monoclinic C₁₂H₂₂CaO₁₄ (space group No. 5), electron carriers; HSE06+SOC; maximum PF/τ at 300 K 5.6 ×10¹⁰ W/(m K² s); maximum PF/τ at 600 K 7.0 ×10¹⁰ W/(m K² s); maximum PF/τ at 900 K 6.9 ×10¹⁰ W/(m K² s)
monoclinic ZnCa₂F₆ (space group No. 14), hole-type charge carriers; r2SCAN+SOC (remark: The holes are so heavy that they may hop rather than move in bands, which the calculation assumes); maximum PF/τ at 300 K 2.4 ×10¹⁰ W/(m K² s); maximum PF/τ at 600 K 1.6 ×10¹⁰ W/(m K² s); maximum PF/τ at 900 K 1.7 ×10¹⁰ W/(m K² s)